First-principles data

| formula | space group | method | remark | result |
|---|---|---|---|---|
| orthorhombic RhPt$_{31}$S$_{32}$(1 1 0) | Immm | r2SCAN | may be polar | E$_{surf}$ 1.16 J m⁻² |
| glaserite-type V$_2$YRb$_3$O$_8$(0001) | - | r2SCAN | may be polar | E$_{surf}$ 0.70 J m⁻² |
| orthorhombic PtLaSr | Pmmn | r2SCAN+rVV10 | - | modulus of rigidity 14 GPa; elastic modulus (E) 36 GPa |
| Ta2Pt3Se8 | Pbam | r2SCAN+rVV10 | - | modulus of rigidity 22 GPa; elastic modulus (E) 56 GPa |
| monoclinic CdCu$_2$GeS$_4$ | Pc | r2SCAN | - | electronic contribution to the dielectric constant from r2SCAN 8.07 |
| tetragonal PbSrS$_2$ | P4/nmm | r2SCAN | - | formation energy -1.56 eV/atom |
| monoclinic SiSeS | P2$_1$/c | r2SCAN | - | average volume per atom 26.8 Å³ per atom |
| cubic MgBa$_2$TeO$_6$(1 1 0) | Fm$\bar{3}$m | r2SCAN+rVV10 | - | E$_{surf}$ 1.46 J m⁻² |